Computed values

r2SCAN predicts that the F dopant at the O site of amorphous Ga-Zn-O with cation ratio Ga:Zn = 5:1 (at an O site with original Ga–O bond lengths of 1.86, 1.86 and 1.95 Å, EF at the CBM, referenced to ½F2 and ½O2) (remark: a learned potential made the glass; not checked against measurements; one site in one model) has a formation energy (charge +1) of -0.27 eV and a formation energy (charge -1) of -0.27 eV. LAK on r2SCAN geometries gives an O atom (bonded to 4 Zn; 3.88 Å from the defect) at interstitial H (charge -1; as a hydroxyl; nearest metals Zn at 2.4 Å, Zn at 2.4 Å, In at 2.6 Å, Zn at 2.7 Å and In at 2.9 Å) in non-crystalline In-Zn oxide of metal composition In:Zn = 1:5 (remark: such values missed their lab check; a learned potential made the glass; it may ionize in a larger cell; metals trap two of the electrons, and in HSE06 such forms are almost never as stable as charge +1) a quadrupole coupling C_Q of ¹⁷O of 2.01 MHz.